DFT-LDA run on (001) monoclinic ordered NiGe₀.₅Si₀.₅ surface in P2₁/m, thickness t = 17.0 Å (remark: doubtful: it includes the strain energy of another functional's geometry) finished: surface energy = 1.7 J/m2
DFT (PBEsol) run on (010) orthorhombic Ga₃PAsSb surface in Imm2, thickness t = 6.1 Å finished: surface energy = 0.7 J/m2
DFT (PBE) run on (112̄0) trigonal NbTaCN surface in P3m1, thickness t = 9.0 Å finished: surface energy = 2.7 J/m2
DFT (PBE) run on SrMg2FeH8 in P-3m1, (10-10) surface, 11.7 Å film (remark: doubtful) finished: surface energy = 0.5 J/m2